formula	case	method	remark	O K-edge peak absorption cross section (single peak) [Mb]
amorphous InGaZnO4 generated with a cooling rate of 270 K/ps	O atom (neighbours Ga at 1.84 Å (which has 4 O), Ga at 1.91 Å (4 O), Ga at 1.96 Å (4 O)), defect-free, quenched sample 3, 1 eV broadening, energy scale calibrated to ZnO's measured peak	r²SCAN with a full core hole	not checked against measurements; a learned potential made the glass	1.38